First-principles data

| formula | symmetry | system | method | remark | result |
|---|---|---|---|---|---|
| amorphous In-Ga-Zn oxide (In:Ga:Zn = 4:2:3) | - | O atom (neighbours In at 2.10 Å (which has 5 O), In at 2.18 Å (5 O), In at 2.18 Å (5 O), In at 2.52 Å (6 O); 2.43 Å from the defect) at an O vacancy holding two H (charge 0; as two H on metals; the missing O was bonded to 3 In; nearest metals In at 1.9 Å, In at 2.2 Å, In at 2.3 Å, Zn at 2.9 Å and Zn at 3.2 Å) | r2SCAN meta-GGA | not checked against measurements; a learned potential made the glass; with the core hole its sign may differ | O 1s BE shift (initial state only) vs. mean O BE of the defect-free film -0.43 eV; initial-state O 1s core-level binding energy shift relative to the same atom in the defect-free structure 0.28 eV |
| niobium (Nb) | Im-3m | isolated [110] nanowire with a diameter of 0.83 nm, made, 14-atom repeat unit | RPBE on rescaled r2SCAN geometries | functionals differ widely on its moments | highest atom-resolved magnetic moment 0.16 μ_B; minimum atomic magnetic moment m_min (negative when opposite to the largest moment) -0.04 μ_B; net magnetic moment per 14-atom cell (sum of atomic moments) 0.70 μ_B |
| Si–O bond cleavage in Si(OSiH3)(OH)2-OSiH3 (a cluster model of SiO2) by aqueous NH2OH attacking through its O atom | - | 3 added explicit waters, c(etchant) = 1 mol/L, along the associative path | LC-ωPBE-D3(BJ)/SMD//B3LYP-D4 | this method missed its lab check | ΔG‡(25 °C, largest rise from reactants or any earlier minimum) 90.4 kJ/mol; log10(k_Eyring/s⁻¹) per bond at 25 °C with 1 mol/L etchant -3.0 |
| amorphous In-Ga-Zn oxide (In:Ga:Zn = 4:1:1) | - | In atom (with a share of the trapped electrons; neighbours O at 2.15, 2.16, 2.30, 2.37 and 2.48 Å; nearest metal In at 2.82 Å; 2.36 Å from the defect) at interstitial H (charge -1; as a hydroxyl; nearest metals In at 2.4 Å, Zn at 2.5 Å, In at 2.5 Å, In at 2.8 Å and In at 2.9 Å) | HSE06 ΔSCF on r2SCAN geometries | not checked against measurements; a learned potential made the glass; metals trap two of the electrons, and in HSE06 such forms are almost never as stable as charge +1; includes a lasting rearrangement of the glass; without the cell's charged background, about 0.2 eV higher per unit of positive charge | In 3d core-level binding energy shift relative to the In average in the defect-free film -0.26 eV |
| reaction of MoO2Cl2 with H2O2 to form MoO2(OOH)Cl and HCl in the gas phase | - | - | r2SCAN-D4//ωB97X-D3(BJ) | the same calculation in ωB97M-V missed its lab check on transition metals' reaction enthalpies | ΔH_rxn at 298 K 4.0 kJ/mol |
| a-In–Ga–Zn–O with cation ratio In:Ga:Zn = 1:3:6 | - | O atom (bonded to 1 Ga and 2 Zn; 3.26 Å from the defect) at interstitial H (charge -1; as a hydroxyl; nearest metals Ga at 2.3 Å, Zn at 2.4 Å, Zn at 2.5 Å, Zn at 2.6 Å and Zn at 2.6 Å) | LAK on r2SCAN geometries | such values missed their lab check; a learned potential made the glass; metals trap two of the electrons, and in HSE06 such forms are almost never as stable as charge +1; includes a lasting rearrangement of the glass; the sign means little, as η is near 1 | oxygen-17 quadrupolar coupling C_Q -3.84 MHz |
| α-GeSe | Pnma | Sn on Se's site | r2SCAN+rVV10 with HSE06 band edges | a charge may not be stable | acceptor level (0/-) above E_v 0.74 eV; acceptor level (0/-) below E_c 0.61 eV; double acceptor level (-/2-) above E_v 0.80 eV; double acceptor level (-/2-) below E_c 0.56 eV |
| ZrO2 (polar orthorhombic, No. 29) doped with Ga and Ta on 6.25% and 6.25% of the cation sites respectively | - | zero external stress, one Zr28Ga2Ta2O64 SQS supercell, one domain, index 1 for the long axis and 3 for the polar axis, pointing along P relative to fluorite | HSE06 hybrid DFT | not checked against measurements | stiffness tensor element c44 81 GPa; stiffness tensor element c55 63 GPa; stiffness tensor element c66 104 GPa |
| amorphous In-Zn oxide (In:Zn = 1:5) | - | O atom (bonded to 1 In and 3 Zn; 3.89 Å from the defect) at interstitial H (charge -1; as a hydroxyl; nearest metals Zn at 2.4 Å, Zn at 2.4 Å, Zn at 2.6 Å, Zn at 2.8 Å and Zn at 2.9 Å) | r2SCAN meta-GGA | such values missed their lab check; a learned potential made the glass; it may ionize in a larger cell; metals trap two of the electrons, and in HSE06 such forms are almost never as stable as charge +1; includes a lasting rearrangement of the glass | oxygen-17 quadrupolar coupling C_Q 5.57 MHz; quadrupole asymmetry parameter η 0.12 |
| Ru(0001) with a quarter monolayer of atomic oxygen adsorbed at hcp hollows in a (2×2) arrangement | - | I atom (bonded to Ti) of intact adsorbed TiI4, areal coverage of 0.99 per square nanometer | r2SCAN ΔSCF on r2SCAN+rVV10 geometries | its lab check passed, but had no case like this; partly dissociated, with a bond stretched by over 18%; at best metastable, as a reacted form is lower; a bond of the surface opens | I 3d5/2 BE (vs. E_F, one-point calibration to experiment) 618.75 eV |
| hydroxylated (0001) surface of α-Al2O3 with a bridging OH density of 15.3 nm⁻² | - | O atom (in C10H14IrO4; bonded to C and Ir; O-C 1.29 Å, O-Ir 2.05 Å) of the adsorbed product of the step O-H* + Ir(acac)3 → O-Ir(acac)2* + Hacac, areal coverage of 0.73 per square nanometer | PBEsol ΔSCF on r2SCAN+rVV10 geometries | its lab check passed, but had no case like this; the product may have lower forms | binding energy E_b of the oxygen 1s level with respect to the vacuum level of the surface without adsorbates (calibrated to one measured line) 535.95 eV; O 1s core-level shift with respect to the substrate line 1.61 eV |
| InGaZnO4 in a low-density amorphous state at 5.53 g/cm³ | - | O atom (bonded to 1 In, 1 Ga and 1 Zn; 2.81 Å from the defect) at an O vacancy (charge 0; the missing O was bonded to 1 In and 2 Ga; nearest metals Ga at 1.6 Å, In at 1.7 Å, Ga at 2.5 Å, Zn at 3.0 Å and Ga at 3.5 Å) | r2SCAN meta-GGA | such values missed their lab check; a learned potential made the glass | oxygen-17 quadrupolar coupling C_Q -4.28 MHz; quadrupole asymmetry parameter η 0.63 |
| monoclinic HfO2 | P21/c | Si on Hf's site next to Sn on Hf's site, charge -2, atom: Si with 4 O at 1.63 to 1.71 Å, part of the defect | r2SCAN ΔSCF | such values missed their lab check; the frozen core may make Si's shifts 10 to 20% too large | Si 2p XPS chemical shift vs. Si on the Hf site (q = 0) -0.66 eV; initial-state contribution to the Si 2p core-level shift relative to substitutional Si on the Hf site in charge state 0 -0.64 eV; final-state contribution to the Si 2p core-level shift relative to Si on the Hf site in charge state 0 -0.02 eV |
| copper (Cu) | Fm-3m | solute element Ru at the (111)-oriented free surface, top-layer Ru_Cu substitution midway between A steps, unreconstructed (557) vicinal with 12.4 Å wide terraces, 1 Ru per 7.6 Å of step | r2SCAN+rVV10 on rescaled PBEsol geometries | - | atomic magnetic moment of ruthenium 0.0 μ_B |
| a-In–Ga–Zn–O with cation ratio In:Ga:Zn = 2:1:2 | - | Zn atom (bonded to 4 O at 1.97 to 2.00 Å), undefected host, quenched structure no. 1 | HSE06 on r2SCAN geometries | such values missed their lab check; a learned potential made the glass | ⁶⁷Zn C_Q 16.3 MHz |
| β-Ga2O3 | C2/m | interstitial O, charge +1, spin 1/2, about C1 symmetry, nucleus: Ga with 6 O at 1.90 to 2.03 Å, 2.0 Å from the atom with the most spin | HSE06 hybrid DFT | the isotropic part lacks core polarization | Fermi contact term for ⁶⁹Ga -20.0 MHz; b(⁶⁹Ga) (axial hf term, A∥ = a + 2b) 2.27 MHz |
| brookite (TiO2)_16 cell with 1 O missing and 1 Pb occupying Ti positions | - | most stable of the configurations tested, unstressed | HSE06 on r2SCAN+rVV10 geometries | the same calculation in r2SCAN+rVV10 missed its lab check; the rutile cell is partly reconstructed; the rutile cell can't hold a distortion that may lower it; the brookite cell is partly reconstructed; these methods wrongly put other TiO2 phases below rutile; the brookite cell's phonons weren't tested | total-energy difference (this phase minus rutile) -65.4 meV per formula unit |
| NH2/NH-terminated amorphous Si3N4 (4.3 NH2/nm², 4.3 NH/nm²) | - | reaction N-H* + HfI4 → N-HfI3* + HI at a full inhibitor layer of butanal (bound by butanal → C4H8O*; 0.9 per nm²), at a gas pressure of 10 Pa, in a 1.16 nm² simulation cell | transition-state theory on optB88-vdW//r2SCAN+rVV10 | not checked against measurements; its edge-sharing tetrahedra may be unusually reactive; one patch of a glass that a learned potential made; other bonds change too; the slab has a lower form; with estimated vibrations | lg(r_net / s⁻¹) per site, competing pathways excluded, T = 150 °C 4.0; lg(r_net / s⁻¹) per site, competing pathways excluded, T = 250 °C 3.9; lg(r_net / s⁻¹) per site, competing pathways excluded, T = 350 °C 3.9 |
| 7.6×10²⁰ cm⁻³ N-doped SiC (polytype 3C, F-43m, C-site dopant fraction 1.56%) | - | periodic neutral impurities, r2SCAN lattice of the undoped host, spin-orbit coupling neglected | LAK on r2SCAN geometries | the same calculation in HSE06 missed its lab check | optical mass for the same number of electrons added to the frozen bands of the undoped host 0.352 m0; rigid-band unscreened plasma energy of the pristine host at equal electron density 1.72 eV |
| rhodium (Rh) | Fm-3m | freestanding 0.76-nm-thick (100)-oriented thin film, 4 monolayers | PBEsol on rescaled r2SCAN geometries | functionals differ widely on its moments | DOS at E_F 2.18 states/(eV atom) |
| short-circuited ZrN(111)/ZrO2(001)/ZrN(111) capacitor with a polar Pca2_1 film and Zr-terminated electrodes | - | 8 cation layers thick, rock-salt ZrN strained to match the film, abrupt interfaces, single domain, polarization referenced to cubic fluorite, layers numbered from the interface the polarization points away from | r2SCAN+rVV10 | not checked against measurements; the electrode is strained by up to 6.2% | layer-resolved density of states at E_F for cation layer 1 0.11 per eV per cation; layer-resolved density of states at E_F for cation layer 2 0.013 per eV per cation; layer-resolved density of states at E_F for cation layer 3 0.0022 per eV per cation; layer-resolved density of states at E_F for cation layer 4 0.0041 per eV per cation; layer-resolved density of states at E_F for cation layer 5 0.019 per eV per cation; layer-resolved density of states at E_F for cation layer 6 0.20 per eV per cation |
| gas-phase dissociation tfac⁻ → CH3C(O)CHCCF3⁻ + O | - | parent molecule: the neutral radical of the trifluoroacetylacetonato ligand | ωB97M-V//ωB97X-D3(BJ) | not checked against measurements | dissociation energy (T = 0 K) 6.23 eV |
| gas-phase reaction As(SiH3)Cl2 → AsCl2 + SiH3 | - | - | CCSD(T)//PBE0-D3(BJ) | - | reaction enthalpy for bond cleavage at 298 K 236.8 kJ/mol |
| clean W(110) | - | reaction BuCHCH2 → C6H11* + H* (by C-H scission; BuCHCH2 = 1-hexene), slab cell with a surface area of 1.13 nm² | RPBE//r2SCAN+rVV10 | r2SCAN+rVV10 missed its lab check on barriers | E_a from the adsorbed state 0.41 eV; E_TS − E(separated reactants) -0.23 eV |
| organosilicate glass (SiCOH) with one methyl group to each Si (modelled as Si22C22O33H66) | - | reaction Si-O + HBr → Si-Br + H-O of one molecule with one Si-O bond, mean over 3 typical bonds | r2SCAN+rVV10 | barely checked against measurements; the glass is a bond-switching model; probably about 0.2 eV too low, to judge by coupled cluster on molecules | transition state energy E_TS (referenced to the free gas and pristine glass) 1.19 eV; activation energy relative to the molecule's lowest-energy state next to the bond 1.37 eV |
| TaN(001)/a-HfO2/TaN(001) (+4.8 O/nm²) | - | mean line of the regular Ta atoms inside the electrode in a stack | r2SCAN ΔSCF | one small model of the interface; the stack has a lower, rebuilt form | Fermi-referenced Ta 4f binding energy of the solid minus the vacuum-referenced value for TaF5 gas -11.86 eV |
| bare Mo(110) | - | C atom (bonded to 2 H, N and C; one of 3 alike) of intact adsorbed NEt3, coverage 0.89 per nm² | RPBE ΔSCF on r2SCAN+rVV10 geometries | its lab check passed, but had no case like this | C 1s BE (vs. E_F, one-point calibration to experiment) 285.78 eV |
| Ti adatom on a freestanding 2H-MoSe2 monolayer | - | - | rev-vdW-DF2 | not checked against measurements | q = 0 formation energy w.r.t. hcp Ti 1.93 eV |
| perovskite SrTiO3 with 1 Zr for Ti in 4 formula units | - | (001) film clamped to the lattice of SrRuO3, space group P1, pseudocubic axes a ≤ b, single domain at 0 K and fixed strain | DFT-LDA | the same calculation in r2SCAN+rVV10 missed its lab check; functionals give different space groups; for one orientation of the dopants; the cell is polar, so this may be a frozen ferroelectric's response; r2SCAN+rVV10 missed a lab check of how strain shifts anatase's soft mode; omits the quantum motion that keeps real SrTiO3 non-polar | out-of-plane induced polarization at 1 MV/cm (softer sense) 4.47 μC cm⁻²; out-of-plane W_st at 1 MV/cm (softer field polarity) 2.35 J/cm³ |
| gaseous Ir(dmae) | - | name: (2-dimethylaminoethoxo)iridium | binary-encounter-Bethe (BEB) theory on Hartree-Fock orbitals with an ωB97M-V threshold | not checked against measurements; Hartree-Fock's electronic state may differ from DFT's | total electron-impact ionization cross section at 50 eV 21.0 Å²; total electron-impact ionization cross section at 70 eV 22.2 Å²; total electron-impact ionization cross section at 100 eV 21.6 Å²; total electron-impact ionization cross section at 200 eV 17.4 Å²; total electron-impact ionization cross section at 500 eV 10.3 Å²; total electron-impact ionization cross section at 1000 eV 6.27 Å² |
| monoclinic (P21/c) HfO2 with Mg on 3.12% of the cation sites and compensating vacancies on 1.56% of the O sites | - | clamped to the polar phase's (111) plane at +3% biaxial strain, in its own lowest orientation, one quasi-random Hf31MgO63 cell | r2SCAN meta-GGA | not checked against measurements | mean strain-clamped static permittivity, electronic plus ionic 18.6; strain-clamped static relative permittivity normal to the film, long axis at about 55° and twofold axis at about 55° to the normal, which lies in the obtuse angle 19.2; ε_∞ (mean) 4.59; lowest principal static κ at fixed strain 15.2; median principal value of the static relative permittivity tensor, constant strain 19.6; largest eigenvalue of the static dielectric tensor at fixed strain 21.1 |
| MoSi2 | I4/mmm | cleavage on the (100) plane, C11b structure, with a stepped cut in a cell of 3.20 × 15.63 Å | r2SCAN meta-GGA | not checked against measurements | ideal work of separation to form two relaxed surfaces in the most favorable configuration found with r2SCAN 5.34 J m-2 |